formula; symmetry; theory; remark; ΔH_mix relative to Y3AlC (Pm-3m) and La3AlC (Pm-3m) [meV/atom]
Al2YLa5C2; I4/mmm; DFT (r2SCAN); doubtful: the cell and its end members may not have kept one structure; 17.42